Calculated properties

PtAl2 [Fm-3m], free-standing 0.46 nm diameter [110] nanowire, 4 atoms per repeat, as Al3Pt, 300 K, current along the wire by PBEsol on rescaled r²SCAN geometries (remark: not checked against measurements) -> ballistic conductance 3.98 G₀, ballistic conductance per cross-sectional area 1.88 ×10¹⁵ S/m², ratio to the bulk's ballistic conductance per area 2.11, ratio to the bulk's conductivity (at the same constant relaxation time) 1.59
Al3Ir [P63/mmc, No. 194], free-standing [2-1-10] nanowire (d = 1.6 nm), 56 atoms per unit cell, composition Al42Ir14, T = 300 K, transport along the wire axis by RPBE on rescaled r²SCAN geometries (remark: not checked against measurements; partly reconstructed from the ideal cut; a slightly lower magnetic state may exist) -> ballistic conductance 7.46 G₀, ballistic conductance per cross-sectional area 0.282 ×10¹⁵ S/m², ratio to the bulk's ballistic conductance per area 1.09, ratio to the bulk's conductivity (at the same constant relaxation time) 0.690
Ta2N [P-3m1, No. 164], free-standing [0001] nanowire (d = 0.46 nm), 6 atoms per unit cell, composition Ta4N2, T = 300 K, transport along the wire axis by RPBE on rescaled r²SCAN geometries (remark: not checked against measurements) -> ballistic conductance 1.59 G₀, ballistic conductance per cross-sectional area 0.741 ×10¹⁵ S/m², ratio to the bulk's ballistic conductance per area 0.830, ratio to the bulk's conductivity (at the same constant relaxation time) 0.533, share of the ballistic conductance in the majority spin channel 69 %
Au [Fm-3m, No. 225], free-standing [110] nanowire (d = 2.3 nm), temperature 300 K, axial current flow, 69 atoms in the 1D unit cell by r2SCAN (remark: not checked against measurements) -> ballistic conductance 49.0 G₀, ballistic conductance per cross-sectional area 0.913 ×10¹⁵ S/m², ratio to the bulk's ballistic conductance per area 1.01, ratio to the bulk's conductivity (at the same constant relaxation time) 0.867
IrAl [Pm-3m], free-standing 2.44 nm diameter [100] nanowire, 104 atoms per repeat, as Al52Ir52, 300 K, current along the wire by RPBE on rescaled r²SCAN geometries (remark: not checked against measurements) -> ballistic conductance 30.4 G₀, ballistic conductance per cross-sectional area 0.493 ×10¹⁵ S/m², ratio to the bulk's ballistic conductance per area 1.43, ratio to the bulk's conductivity (at the same constant relaxation time) 1.08
Ru2Al3 [I4/mmm, No. 139], free-standing [100] nanowire (d = 0.92 nm), 15 atoms per unit cell, composition Al9Ru6, T = 300 K, transport along the wire axis by PBEsol + non-self-consistent spin-orbit coupling on rescaled r²SCAN geometries (remark: not checked against measurements) -> ballistic conductance (Fermi level shifted by -0.2 eV) 7.65 G₀, ballistic conductance (Fermi level shifted by -0.1 eV) 6.45 G₀, ballistic conductance (Fermi level shifted by +0.1 eV) 6.82 G₀, ballistic conductance (Fermi level shifted by +0.2 eV) 6.14 G₀
OsSi [Pm-3m, No. 221], free-standing [110] nanowire (d = 0.48 nm), 6 atoms per unit cell, composition Os3Si3, T = 300 K, transport along the wire axis by PBEsol + non-self-consistent spin-orbit coupling on rescaled r²SCAN geometries (remark: not checked against measurements; partly reconstructed from the ideal cut; very sensitive to the Fermi level) -> ballistic conductance 1.36 G₀, ballistic conductance per cross-sectional area 0.576 ×10¹⁵ S/m², ratio to the bulk's ballistic conductance per area 1.68, ratio to the bulk's conductivity (at the same constant relaxation time) 0.352
Ta [Im-3m], free-standing 2.04 nm diameter [100] nanowire, 60 atoms per repeat, 300 K, current along the wire by RPBE on rescaled r²SCAN geometries (remark: not checked against measurements) -> ballistic conductance (Fermi level shifted by -0.2 eV) 55.4 G₀, ballistic conductance (Fermi level shifted by -0.1 eV) 54.1 G₀, ballistic conductance (Fermi level shifted by +0.1 eV) 50.8 G₀, ballistic conductance (Fermi level shifted by +0.2 eV) 52.1 G₀